## interstitial H near the interface of amorphous Al2O3 on monolayer WSe2, 4.8 Å into the amorphous Al2O3 from interface 1, bonded to 1 O at charge +1, bonded to 2 Al at charge -1
TASK results
remark: one site in one model; shallow levels aren't counted; includes a wider rearrangement of the stack; its depth differs with its charge
q_stable at EF = EV(monolayer WSe2): 1 e
charge state with the lowest formation energy for EF at the CBM of ML WSe2: -1 e